Computed values

Task: estimate the DFT-r2SCAN result for monoclinic Ni1 Pt6 Si2 (C2/m).
Answer: states at the Fermi level per eV per atom of its element (Ni 3d) 0.83, states at the Fermi level per eV per atom of its element (Pt 5d) 0.41 and states at the Fermi level per eV per atom of its element (Si 3p) 0.14

Task: estimate the DFT-r2SCAN result for monoclinic Fe2 Pt4 Rh3 (C2/m).
Answer: mean Bader charge (Fe) 0.91 e, mean Bader charge (Rh) -0.02 e and mean Bader charge (Pt) -0.44 e

Task: estimate the DFT-r2SCAN result for monoclinic Ag6 Mg1 Y1 (C2/m).
Answer: field gradient Vzz (Y) -3.54 ×10²¹ V/m², field gradient's asymmetry (Y) 0.58, field gradient Vzz (Mg) -0.64 ×10²¹ V/m², field gradient's asymmetry (Mg) 0.59, quadrupole coupling size (Mg) 3.10 MHz and highest NQR line (Mg) 0.879 MHz

Task: estimate the DFT-r2SCAN result for hexagonal LuAP (P6<sub>3</sub>/mmc).
Answer: electrons per atom (filled shells, O 2p) 5.1 and band centre from the valence band top (filled shells, O 2p) -2.85 eV

Q: What does DFT-r2SCAN give for orthorhombic Co1 Ni1 Pd4 (Cmmm)?
A: The width of hyperbolic range is 0.00 eV and the mean interband ε2 from 800 to 2500 nm is 44.

Q: What does DFT-r2SCAN give for LiMgIrO4 (Imma)?
A: The mean Bader charge (Li) is 0.91 e, the mean Bader charge (Mg) is 1.75 e, the mean Bader charge (Ir) is 2.00 e and the mean Bader charge (O) is -1.17 e.

Task: estimate the DFT-r2SCAN result for trigonal O6 Ru1 Sr1 Ta1 (P312).
Answer: elastic constant (C11) 227 GPa, elastic constant (C12) 112 GPa, elastic constant (C13) 63.3 GPa, elastic constant (C33) 106 GPa, elastic constant (C44) 40.6 GPa and elastic constant (C15) 16.2 GPa

Task: estimate the DFT-r2SCAN result for tetragonal Ba2 Pd1 Pt3 Zn4 (P-4m2).
Answer: states at the Fermi level per eV per atom of its element (Ba 5d) 0.31, states at the Fermi level per eV per atom of its element (Pd 4d) 0.15, states at the Fermi level per eV per atom of its element (Pt 5d) 0.14 and states at the Fermi level per eV per atom of its element (Zn 3d) 0.005

Q: What does DFT-r2SCAN give for tetragonal O6 Sn1 Ti1 Zr1 (P4<sub>2</sub>nm)?
A: The volume is 11.8 Å³/atom.

Q: What does r2SCAN+U give for triclinic Ag1 Co1 O8 S2 (P-1)?
A: The shear modulus is 25.4 GPa, the Young's modulus is 64.0 GPa, the Poisson ratio is 0.26, the density is 4.27 g/cm³, the hydrostatic bulk modulus is 37.7 GPa and the universal anisotropy index is 1.3.

Task: estimate the DFT-r2SCAN result for Nb3V8Au (P3m1).
Answer: log moment slope with log volume 9.98 and hydrostatic bulk modulus 179 GPa

Task: estimate the DFT-HSE06 result for orthorhombic CmSeI (Pmmn).
Answer: calculated band gap 3.08 eV

Task: estimate the DFT-r2SCAN result for tetragonal Ni9 Sb2 Zr1 (P4/mmm).
Answer: field gradient Vzz (Zr) 2.85 ×10²¹ V/m², field gradient's asymmetry (Zr) 0.00, quadrupole coupling size (Zr) 12.1 MHz, highest NQR line (Zr) 3.64 MHz, field gradient Vzz (Sb) 2.15 ×10²¹ V/m² and field gradient's asymmetry (Sb) 0.00

Q: What does r2SCAN+rVV10 give for monoclinic Pu2 Rb2 Se6 Ti1 (C2/m)?
A: The electrons per atom (filled shells, Rb 4p) is 6.0, the band centre from the valence band top (filled shells, Rb 4p) is -11.77 eV, the electrons per atom (filled shells, Pu 6d) is 2.1, the electrons per atom (filled shells, Pu 5f) is 5.3, the band centre from the valence band top (filled shells, Pu 5f) is -0.97 eV and the electrons per atom (filled shells, Ti 3d) is 2.5.

Task: estimate the DFT-r2SCAN result for Cs2IrH4F10 (P21/c).
Answer: field gradient Vzz (Cs) 2.74 ×10²¹ V/m², field gradient's asymmetry (Cs) 0.05, quadrupole coupling size (Cs) 0.227 MHz and highest NQR line (Cs) 0.049 MHz

Task: estimate the r2SCAN+rVV10 result for LiRaSb (P63/mmc).
Answer: electron effective mass 0.33 m_e

Q: What does DFT-r2SCAN give for tetragonal Au2 Pd1 Zn1 (P4/mmm)?
A: The electrons per atom (filled shells, Pd 4d) is 9.5, the band centre from the Fermi level (filled shells, Pd 4d) is -2.77 eV, the electrons per atom (filled shells, Au 5d) is 9.7, the band centre from the Fermi level (filled shells, Au 5d) is -4.75 eV, the electrons per atom (filled shells, Zn 3d) is 10 and the band centre from the Fermi level (filled shells, Zn 3d) is -7.57 eV.

Task: estimate the DFT-r2SCAN result for tetragonal Ga1 Mo1 Zr2 (P4/mmm).
Answer: resistivity times mean free path along worst axis 23.6 ×10⁻¹⁶ Ω m²

Task: estimate the DFT-r2SCAN result for Mg2Zr3PdPt2Al (Amm2).
Answer: interband ε2 (3 eV) 11 and interband ε2 (5 eV) 8.4

Task: estimate the r2SCAN + SOC result for monoclinic C<sub>2</sub>H<sub>14</sub>B<sub>2</sub>N<sub>2</sub> (P2<sub>1</sub>/c).
Answer: r2SCAN gap with the coupling 6.51 eV

Q: What does DFT-r2SCAN give for tetragonal Al1 As2 Ni7 Te2 (I4/mmm)?
A: The width of hyperbolic range is 0.13 eV and the mean interband ε2 from 800 to 2500 nm is 49.

Task: estimate the DFT-r2SCAN result for orthorhombic Al1 Hf1 V1 (Imma).
Answer: states at the Fermi level per eV per atom of its element (Hf 5d) 1.20, states at the Fermi level per eV per atom of its element (V 3d) 0.63 and states at the Fermi level per eV per atom of its element (Al 3p) 0.17

Task: estimate the DFT-HSE06 result for orthorhombic O8 Sn3 Ti1 (Immm).
Answer: calculated band gap 3.76 eV

Q: What does r2SCAN+rVV10 give for FrRaP (Pnma)?
A: The energy above hull is 0.0 meV/atom, the density is 6.46 g/cm³ and the formation energy with spin-orbit coupling is -0.793 eV/atom.